Computed values

A vacancy of Hf in HfO2 [Pca21] (charge -1, spin 1/2, about C1 symmetry) was studied in r²SCAN on HSE06 geometries (remark: the state is in doubt; the electron may be partly the host's own), where its total net spin on hafnium atoms equals 0.00 electrons and its total net spin on oxygen atoms equals 1.00 electrons.